First-principles data

Cs$_2$Hg$_6$S$_7$ in P4$_2$nm, no. 102 / r2SCAN+rVV10 / heat of formation -0.54 eV/atom